First-principles data

According to LDA on r2SCAN+rVV10 geometries, a free-standing (001) film of 6 cation layers cut from antipolar orthorhombic (Pbca) Hf0.5Zr0.5O2 (indexed on a 10.0 × 5.2 × 5.1 Å cell, Hf and Zr in alternate planes, with 2 HF taken up on each face per 53 Å² cell) (remark: not checked against measurements) has a surface energy (mean of both faces, relative to the crystal and free HF at 0 K) of 0.21 J/m2, an energy relative to the bulk monoclinic (P21/c) phase and free HF at 0 K of 85.8 meV per cation and an energy of the crystal that it was cut from relative to the bulk monoclinic (P21/c) phase of 27.2 meV per cation.